Simulation summary

- Pt2Al3 [P-3m1], free-standing 1.48 nm thick (01-12) film, 21 atomic layers, 300 K, current along [01-1-1]: PBEsol on rescaled r2SCAN geometries (remark: not checked against measurements) width-normalized ballistic conductance at ΔEF = -0.2 eV 6.08 G₀/nm, width-normalized ballistic conductance at ΔEF = -0.1 eV 6.34 G₀/nm, width-normalized ballistic conductance at ΔEF = +0.1 eV 4.84 G₀/nm, width-normalized ballistic conductance at ΔEF = +0.2 eV 4.70 G₀/nm
- molybdenum monophosphide [P-6m2], free-standing (10-10) slab, 0.84 nm thick,, 6 atomic layers, unlike faces with the top one P-terminated, with 9.7 O atoms/nm² adsorbed in an ordered layer on the top face, 300 K, current along [1-210]: r2SCAN meta-GGA (remark: not checked against measurements) G_ball/W 5.57 G₀/nm, ballistic electrical conductance divided by cross-section area 0.513 ×10¹⁵ S/m², ballistic conductance per unit area relative to bulk 0.856, relative conductivity σ/σ_bulk (constant-τ approximation, same τ for both) 0.573, ballistic conductance normalised by that of the bare film for the same transport direction 0.724
- metallic silver [Fm-3m], free-standing (111) slab, 1.19 nm thick,, 5 atomic layers, with 6.9 H atoms/nm² adsorbed in an ordered layer on the top face, 300 K, current along [10-1]: PBEsol on rescaled r2SCAN geometries (remark: not checked against measurements) width-normalized ballistic conductance at ΔEF = -0.2 eV 9.49 G₀/nm, width-normalized ballistic conductance at ΔEF = -0.1 eV 8.65 G₀/nm, width-normalized ballistic conductance at ΔEF = +0.1 eV 8.42 G₀/nm, width-normalized ballistic conductance at ΔEF = +0.2 eV 9.09 G₀/nm
- tantalum heminitride [P-3m1], free-standing (0001) slab, 0.98 nm thick,, 6 atomic layers, both faces Ta-terminated and cut 1.26 Å above the next N layer, 300 K, current along [1-100]: r2SCAN meta-GGA (remark: not checked against measurements) G_ball/W 7.10 G₀/nm, ballistic electrical conductance divided by cross-section area 0.562 ×10¹⁵ S/m², ballistic conductance per unit area relative to bulk 0.796, relative conductivity σ/σ_bulk (constant-τ approximation, same τ for both) 0.656